| formula | case | theory | remark | ¹⁷O QCC (C_Q) [MHz] |
|---|---|---|---|---|
| InGaZnO4 in the amorphous phase | O atom (bonded to 2 In, 1 Ga and 1 Zn; 3.77 Å from the defect) at an O vacancy (charge +2; the missing O was bonded to 2 In, 1 Ga and 1 Zn; nearest metals In at 2.3 Å, Zn at 2.4 Å, In at 2.5 Å, Ga at 2.8 Å and Zn at 3.3 Å) | HSE06 on r2SCAN geometries | such values missed their lab check; a learned potential made the glass | 1.60 |